Simulation summary

Within PET-MAD-S 1.6 (machine-learned potential), CuInW<sub>2</sub>S<sub>8</sub> (space group C2/c, no. 15) is found to have a G<sub>H</sub> of 18.51 GPa, a Young's modulus (Voigt–Reuss–Hill average) of 46.95 GPa, a polycrystalline Poisson's ratio ν (Hill average) of 0.269, a longitudinal wave speed c<sub>L</sub> in a polycrystal of 3.402 km/s, a shear sound speed (polycrystalline) of 1.914 km/s and a Debye temperature derived from elastic moduli of 226.3 K.
Within BEEF-vdW, NiCrSb2 (space group P63/mmc) (remark: not the ground state) is found to have a V/N of 20 Å3/atom.
Within rVV10, TiMoReSe6 (space group P3m1) is found to have a ΔH<sub>f</sub> of -0.5 eV atom⁻¹.
Mg<sub>5</sub>HgS<sub>4</sub>Se<sub>2</sub> (space group P3m1, no. 156) (-1.5% equibiaxial strain in (11-20)) was studied in r2SCAN, where its onset energy of strong light absorption (abs. coeff. 10/μm) equals 3.654 eV, its reflectivity at 589 nm equals 14.63 %, its n(589 nm) equals 2.223, its extinction coefficient κ (λ = 589 nm) equals 0.168, its n(193 nm) equals 2.785 and its extinction coefficient κ (λ = 193 nm) equals 1.580.